Simulation summary

amorphous 5:1:6 indium-gallium-zinc oxide, In atom (with a share of the trapped electrons; neighbours O at 2.06, 2.13 and 2.15 Å; nearest metal In at 2.73 Å; 2.67 Å from the defect) at interstitial H (charge -1; as a hydroxyl; nearest metals Zn at 2.6 Å, In at 2.7 Å, Ga at 2.8 Å, Zn at 2.8 Å and In at 2.8 Å) by HSE06 ΔSCF on r²SCAN geometries (remark: not checked against measurements; a learned potential made the glass; it may ionize in a larger cell; metals trap two of the electrons, and in HSE06 such forms are almost never as stable as charge +1; without the cell's charged background, about 0.2 eV higher per unit of positive charge) => core-electron binding energy shift ΔCEBE of In 3d from the In mean in the defect-free film -0.51 eV
amorphous In-Zn oxide (In:Zn = 2:1), In atom (neighbours O at 2.11, 2.12, 2.21 and 2.22 Å; H at 1.79 Å; nearest metal In at 3.24 Å; 1.79 Å from the defect) at an O vacancy holding two H (charge +2; as one H on metal and a hydroxyl; the missing O was bonded to 4 In; nearest metals In at 1.9 Å, In at 2.4 Å, In at 2.5 Å, In at 2.9 Å and Zn at 3.5 Å) by HSE06 ΔSCF on r²SCAN geometries (remark: not checked against measurements; a learned potential made the glass; without the cell's charged background, about 0.2 eV higher per unit of positive charge) => core-electron binding energy shift ΔCEBE of In 3d from the In mean in the defect-free film 0.29 eV
amorphous 2:1:3 indium-gallium-zinc oxide, In atom (with a share of the trapped electrons; neighbours O at 2.15, 2.19, 2.24 and 2.24 Å; nearest metal Ga at 2.66 Å; 4.97 Å from the defect) at interstitial H (charge -1; as a hydroxyl; nearest metals Zn at 2.4 Å, Ga at 2.4 Å, In at 2.6 Å, In at 2.8 Å and Zn at 3.0 Å) by LAK ΔSCF on r²SCAN geometries (remark: not checked against measurements; a learned potential made the glass; metals trap two of the electrons, and in HSE06 such forms are almost never as stable as charge +1; without the cell's charged background, about 0.2 eV higher per unit of positive charge) => core-electron binding energy shift ΔCEBE of In 3d from the In mean in the defect-free film -0.31 eV
amorphous 10:1:1 indium-gallium-zinc oxide, In atom (neighbours O at 2.15, 2.18, 2.20 and 2.33 Å; H at 1.74 Å; nearest metal Zn at 3.33 Å; 1.74 Å from the defect) at interstitial H (charge -1; as H on metal; nearest metals In at 1.7 Å, Zn at 2.2 Å, Ga at 3.0 Å, In at 3.1 Å and In at 3.5 Å) by r²SCAN ΔSCF (remark: not checked against measurements; a learned potential made the glass; usually not the lowest form at this charge; includes a lasting rearrangement of the glass; without the cell's charged background, about 0.2 eV higher per unit of positive charge) => core-electron binding energy shift ΔCEBE of In 3d from the In mean in the defect-free film 0.33 eV
amorphous 4:1:1 indium-gallium-zinc oxide, metal atom (of those within 4 Å) whose 1s level changes most at interstitial H (charge +1) by HSE06 ΔSCF on r²SCAN geometries (remark: not checked against measurements; a learned potential made the glass; without the cell's charged background, about 0.2 eV higher per unit of positive charge; some sites aren't minima in HSE06; some sites include a lasting rearrangement of the glass) => In 3d core-level shift (CLS) averaged over the 10 sites with 5 O as bonded neighbours and referenced to the mean In binding energy in the defect-free film 0.30 eV, In 3d core-level shift (CLS) averaged over the 12 sites with 6 O as bonded neighbours and referenced to the mean In binding energy in the defect-free film 0.17 eV
amorphous In-Zn-O with In:Zn = 1:1, In atom (with a share of the trapped electrons; neighbours O at 2.10, 2.13, 2.15 and 2.26 Å; nearest metal In at 2.67 Å; 4.56 Å from the defect) at interstitial H (charge -1; as a hydroxyl; nearest metals In at 2.6 Å, Zn at 2.6 Å, In at 2.6 Å, In at 2.9 Å and Zn at 2.9 Å) by HSE06 ΔSCF on r²SCAN geometries (remark: not checked against measurements; a learned potential made the glass; metals trap two of the electrons, and in HSE06 such forms are almost never as stable as charge +1; includes a lasting rearrangement of the glass; without the cell's charged background, about 0.2 eV higher per unit of positive charge) => core-electron binding energy shift ΔCEBE of In 3d from the In mean in the defect-free film -0.39 eV
amorphous In-Zn-O with In:Zn = 1:2, metal atom (of those within 4 Å) whose 1s level changes most at an O vacancy (charge +2) by LAK ΔSCF on r²SCAN geometries (remark: not checked against measurements; a learned potential made the glass; without the cell's charged background, about 0.2 eV higher per unit of positive charge; some sites aren't minima in HSE06; some sites include a lasting rearrangement of the glass) => In 3d binding energy minus its mean value in the defect-free film (averaged over 9 In sites) 0.30 eV, lowest In 3d binding energy shift among 9 In sites with respect to the In average in the defect-free film -0.07 eV, E_b(In 3d, highest of 9 In sites) − E_b(In 3d, defect-free film mean) 0.54 eV
amorphous In-Zn-O with In:Zn = 5:1, In atom (with a share of the trapped electrons; neighbours O at 2.06, 2.11, 2.20 and 2.21 Å; nearest metal Zn at 3.06 Å; 2.06 Å from the defect) at an O vacancy (charge 0; the missing O was bonded to 3 In and 1 Zn; nearest metals In at 2.1 Å, Zn at 2.1 Å, In at 2.1 Å, In at 2.4 Å and In at 3.8 Å) by HSE06 ΔSCF on r²SCAN geometries (remark: not checked against measurements; a learned potential made the glass; it may ionize in a larger cell) => core-electron binding energy shift ΔCEBE of In 3d from the In mean in the defect-free film -0.59 eV
amorphous In-Ga-Zn oxide (In:Ga:Zn = 4:2:3), In atom (neighbours O at 2.05, 2.06, 2.07, 2.09 and 2.52 Å; nearest metal Zn at 3.18 Å; 2.58 Å from the defect) at interstitial H (charge +1; as a hydroxyl; nearest metals In at 2.6 Å, In at 2.7 Å, In at 2.8 Å, In at 2.9 Å and Ga at 3.1 Å) by HSE06 ΔSCF on r²SCAN geometries (remark: not checked against measurements; a learned potential made the glass; without the cell's charged background, about 0.2 eV higher per unit of positive charge) => core-electron binding energy shift ΔCEBE of In 3d from the In mean in the defect-free film 0.31 eV